Within r2SCAN meta-GGA, Ag2Mo (R-3m) is found to have a mean atomic volume of 17 Å3/atom. ZnCd3STe3 (R3m) was studied in sX-LDA, where its calculated band-gap energy equals 0.8 eV. SnAg4Au (C2/m) was studied in HSE06 hybrid DFT, where its formation energy from the elements equals 0.0 eV atom⁻¹. TlO3Br (R3m) was studied in r2SCAN meta-GGA, where its highest phonon frequency at q = 0 for the cell used in the calculation equals 801.6 1/cm. MgCa2Se3 (Cc) was studied in DFT (PBEsol), where its bulk modulus B equals 37 GPa. Within HSE06 hybrid DFT, SnZn2Ti3 (P4/mmm) (remark: without LO-TO splitting) is found to have a top zone-centre optical mode of 229 1/cm. Al5Sb3As2 (Cm) (+2.25% isotropic strain within the (001) plane) was studied in HSE06 hybrid DFT, where its mean atomic volume equals 27 Å3/atom. Within DFT-LDA, Ga2AlN2As (P3m1) (at 2 GPa) is found to have a density of electronic states g(E) within roughly 0.4 eV on either side of the Fermi level of 0.138 states/eV per atom.